## V2Pd8NiRu in C2/m, +0.8% uniaxial strain along [010]
PET-OMat-S (machine-learned potential) results
lowest optical phonon at the zone centre (negative if imaginary): -66.32 cm⁻¹

## Sc3SeS in P2/m, no. 10, keeping the In3SeS lattice
SevenNet-0 (machine-learned potential) results
remark: without LO-TO splitting
highest zone-center phonon frequency: 289 cm⁻¹

## In6As5Sb in P-4m2
hybrid DFT (HSE06) results
remark: doubtful: it includes the strain energy of another functional's geometry
formation energy: -0.33 eV per atom

## Cs2HgGeCl6 in Fm-3m
WC results
volume: 29.1 Å³ per atom

## Sb4Se3 in R-3m, no. 166, [1-100] axis strained by +2%, remaining dimensions unchanged
r²SCAN+D3(BJ) results
energy relative to the unstrained cell: 3.111 meV/atom
uniaxial stress, positive in tension: 1.729 GPa

## RbO3 in P21, no. 4
DFT (r2SCAN) results
formation energy: -0.58 eV per atom

## ScCo3B2 in P6/mmm, no. 191, +2% [11-20] uniaxial strain
MACE-MPA-0 (machine-learned potential) results
lowest optical phonon at the zone centre (negative if imaginary): 148.8 cm⁻¹

## V3W2 in Fmmm
hybrid DFT (HSE06) results
density of states within about 0.4 eV of the Fermi level: 0.829 states/eV per atom

## Na2SnF6 in P-31m, no. 162
DFT (r2SCAN) results
lowest optical phonon at the zone centre (negative if imaginary): 72.66 cm⁻¹
mean electronic relative permittivity: 1.957
long-wavelength refractive index (mean over directions): 1.399
birefringence (extraordinary less ordinary index): 0.002

## 3R-MoSe2, -0.75% [11-20] uniaxial strain
r²SCAN+D3(BJ) results
lowest optical phonon at the zone centre (negative if imaginary): 170.9 cm⁻¹

## ZnSnBr6 in R-3, no. 148
DSH results
calculated smallest direct gap: 2.432 eV

## KIrS2 in P-3m1, no. 164
DFT (r2SCAN) results
formation energy: -0.89 eV per atom